Simulation summary

Al₂CuIr (Cmme, No. 67), lead at the iridium position, 25% Pb doping by optB88-vdW → density of states within about 0.4 eV of the Fermi level 0.302 states/eV per atom
Au₄BiIn₇ (P4̄3m, No. 215), neutral indium vacancy (site 2 of 3), 24-site supercell by AM05 → density of states within about 0.4 eV of the Fermi level 0.358 states/eV per atom
IrRh2Co4 (C2/m), Ni substituting for Rh, 1 in 10 by HSE06 → density of states within about 0.4 eV of the Fermi level 0.406 states/eV per atom, spin polarisation near the Fermi level -40.63 %, net spin moment of the cell 53.26 μB, largest spin moment on one atom 2.305 μB
Bi₂Sb₄SeTe₈ (P3m1, No. 156), neutral bismuth-on-antimony antisite (site 2 of 4), 45-site supercell by HSE06+D3(BJ) → calculated widest gap near the Fermi level 0.502 eV, calculated gap between filled and empty levels 0.502 eV
Ag₂Pd₅Te (I4mm, No. 107), iodine at the tellurium position, 1 of 4 replaced by HSE06 (remark: doubtful: it includes the strain energy of another functional's geometry) → substitution energy 1.73 eV
Sr3In2P4 (Pnnm), (001) surface, 4.3 Å film by r²SCAN+D4 → ionization energy 3.87 eV
CuMnPt₃ (001) surface (Cmcm, No. 63), 7.7 Å thin film by r²SCAN (remark: not the ground state) → work function 4.95 eV
Hg2ZnTe3 (P3m1), (11-20) surface, 9.0 Å film by OFR2 → calculated band gap 1.05 eV
HgSe₂Te₂Zn₃ (Cm, No. 8) by PBEsol → formation energy -0.42 eV per atom
AsGe₂Pd₆ (P31m, No. 157), aluminum at the germanium position, 1 of 12 replaced by r²SCAN → substitution energy -1.18 eV
Ti6VRh5 (C2/m), Ni substituting for Rh (next to 4 Rh, 8 Ti and 2 V), 1 in 15 by PBEsol → substitution energy 0.92 eV
In2Al5As7 (Cm), neutral In-on-As antisite (site 7 of 7), 42-atom cell, from the pure elements by PET-OMat-S (machine-learned potential) → formation energy 2.95 eV
O₄PTl (Cmcm, No. 63), cadmium at the thallium position, 1 of 6 replaced by r²SCAN → lattice constant a 5.434 Å, lattice constant b 8.112 Å, lattice constant c 7.128 Å, mean distance from the doped site to its 6 nearest neighbours 2.284 Å, change in volume per atom -0.229 %
P₂S₆V (R3, No. 146) by PET-OMat-S+D3(BJ) (machine-learned potential) → formation energy -0.47 eV per atom
Cr₂O₇Si₂ (C2/m, No. 12) by r²SCAN+rVV10 (remark: not the ground state) → largest spin moment on one atom 2.590 μB
O1-NiO₂ (P3̄m1, No. 164), indium at the nickel position, 1 of 9 replaced by r²SCAN+rVV10 → net spin moment of the cell 1 μB, largest spin moment on one atom 0.163 μB
BiSbSnZn (R3m, No. 160) by MACE-MPA-0 (machine-learned potential) (remark: without LO-TO splitting) → highest zone-center phonon 166 cm⁻¹
S₄SnZr (C2/m, No. 12) by PET-OMAD-S+D3(BJ) (machine-learned potential) → volume 20.9 Å³ per atom
Al₅IrTi (P4/mmm, No. 123), ruthenium at the iridium position, 1 of 4 replaced by r²SCAN+SOC → substitution energy 0.68 eV
CHf₃N₃Zr₃ (Cm, No. 8) by HISS → density of states within about 0.4 eV of the Fermi level 0.325 states/eV per atom
AlCd₂In₃O₈ (R3̄m, No. 166), lead at the indium position, 1 of 6 replaced by r²SCAN → substitution energy 2.84 eV
BiScZr (100) surface (P4/nmm, No. 129), 10.6 Å thin film by LDA → work function 3.90 eV
BaAg2Al (P63/mmc), (10-10) surface, 11.9 Å film by r²SCAN+SOC (remark: doubtful: it includes the strain energy of another functional's geometry) → surface energy 0.91 J/m²
CsNbP2O8 (C2/m), Br substituting for O (site 3 of 3), 1 in 24 by optB88-vdW → calculated widest gap near the Fermi level 2.700 eV, calculated gap between filled and empty levels 0.262 eV